{"compound": "(111)-oriented Heusler InPd2Ti surface", "system": "terminated by half a layer of Pd, with Ti beneath", "method": "r2SCAN meta-GGA", "E_vac − E_F [eV]": 4.2}
{"compound": "(20-1)-oriented monoclinic NbO2 surface", "space_group": "C2/m", "system": "O-terminated, with Nb and O beneath", "method": "r2SCAN meta-GGA", "tensile surface stress τ averaged over in-plane directions [N/m]": 2.1}
{"compound": "monoclinic HfO4Zr", "space_group": "Pc", "system": "H–vacancy defect pair (H_i–V_Zr), alloy in an ordered configuration", "method": "HSE06 hybrid DFT", "remark": "v_Zr–H_i(-5) may not be converged", "total magnetisation (charge state -5) [Bohr magnetons]": 0}
{"compound": "Ti5GeSb2", "space_group": "I4/mcm", "system": "(100) surface, ending in Ti over Sb", "method": "r2SCAN meta-GGA", "tensile surface stress τ averaged over in-plane directions [N/m]": 1.4}
{"compound": "(010)-oriented orthorhombic Ag2Se3Sn surface", "space_group": "Imm2", "system": "AgSe-terminated, with SnSe beneath", "method": "r2SCAN+rVV10", "E_vac − E_F [eV]": 5.1}
{"compound": "chalcopyrite P2SnZn", "space_group": "I-42d", "system": "Sb-on-Sn substitution (Sb_Sn)", "method": "DD-RSH-CAM", "charge-state transition level (0/1+) referenced to the VBM [eV]": 1.45, "donor ionization energy (0/1+) [eV]": 0.30}
{"compound": "Ba2CaSeO6", "space_group": "Fm-3m", "system": "(111) surface, ending in half a plane of Ca over Ba, from the bulk band edges", "method": "HSE06 hybrid DFT", "electron affinity [eV]": -0.5}
{"compound": "Mg3CdTe4", "space_group": "P-4m2", "system": "Mg vacancy, site 2f at 0.5 0.5 0.25", "method": "r2SCAN+rVV10 with HSE06 band edges", "emission FWHM at 300 K for electron capture in charge state -1 [eV]": 0.37}